Simulation summary

| Compound | Space group | System | Functional | Remark | Surface energy [J/m²] |
|---|---|---|---|---|---|
| Ni$_2$Cu | I4$_1$/amd, tetragonal | (001) facet, 20.9 Å film | EAM (force field) | - | 2.8 |
| BaAuZnGa2 | I-4m2 | (100) surface, 4.6 Å film | N12 | doubtful: it includes the strain energy of another functional's geometry | 0.7 |
| InGaSe$_3$ | Cc, monoclinic | (010) facet, 6.0 Å film | SOGGA | doubtful: it includes the strain energy of another functional's geometry | 0.3 |
| CoCrAs$_2$ | Pmn2$_1$, orthorhombic | (100) facet, 6.9 Å film | LDA | doubtful: it includes the strain energy of another functional's geometry | 1.5 |
| Ti$_4$FeNi | Cmmm, orthorhombic | (010) facet, 14.3 Å film | LDA | doubtful: it includes the strain energy of another functional's geometry | 2.6 |
| SrMg2As2 | P-3m1 | (10-11) surface, 6.8 Å film | PBEsol | - | 0.6 |
| In$_2$SnTeO$_8$ | Cmmm, orthorhombic | (010) facet, 10.5 Å film | r2SCAN+D3(BJ) | - | 0.9 |
| RuB$_2$ | Pmmn, orthorhombic | (100) facet, 14.3 Å film | PET-OMat-S (machine-learned potential) | - | 2.4 |
| GeSc$_2$Te$_4$ | I$\bar{4}$m2, tetragonal | (100) facet, 14.6 Å film | PET-OMat-S (machine-learned potential) | - | 0.2 |
| IrAsTe | P2$_1$/c, monoclinic | (001) facet, 15.5 Å film | PET-OMAD-S (machine-learned potential) | - | 1.0 |
| PdAg$_5$Sn$_2$ | P3m1, trigonal | (11$\bar{2}$0) facet, 7.7 Å film | PBEsol | - | 0.8 |
| AuCrTe2 | R-3m | (10-10) surface, 4.6 Å film | PBEsol | - | 0.5 |
| ZrRhAs | Pnma | (010) surface, 7.8 Å film | PBEsol | - | 2.2 |
| Nb$_3$In | P4/mmm, tetragonal | (110) facet, 4.8 Å film | LDA | doubtful: it includes the strain energy of another functional's geometry | 2.1 |
| MgHf2Ir3 | P4/mmm | (110) surface, 8.9 Å film | HSE06 | doubtful: it includes the strain energy of another functional's geometry | 2.0 |
| RhPdZnAl | P4mm, tetragonal | (110) facet, 8.5 Å film | r²SCAN | - | 1.7 |